First-principles data

| Crystal | Symmetry | Method | Result |
|---|---|---|---|
| Sn3As | Pmm2 | r2SCAN+rVV10 | Re(ε) at 633 nm -23; optical dielectric constant (imaginary part, 633 nm) 27 |
| Tb2Ba3O5Cl2 | I4/mmm | r2SCAN meta-GGA | electron effective mass for density of states calculations 0.72 mₑ; NC (300 K) 1.5e+19 cm⁻³; energy difference between the first and second conduction bands 0.30 eV; effective mass of a hole (m*h) 1.3 mₑ; hole DOS effective mass 3.8 mₑ; effective density of states in the valence band at room temperature 1.9e+20 cm⁻³ |
| MoWMnO6 | Pc | r2SCAN+U | Curie temperature TC 101 K; mean-field transition temperature TMF 154 K; ΘCW -48 K; magnon bandwidth 52 meV; spin-wave stiffness 102 meV Å²; exchange stiffness 1.2 pJ/m |
| VPd6Au5 | Cmmm | r2SCAN meta-GGA | mean net atomic charge of V from Bader analysis 1.34 e; mean net atomic charge of Pd from Bader analysis -0.07 e; mean net atomic charge of Au from Bader analysis -0.19 e |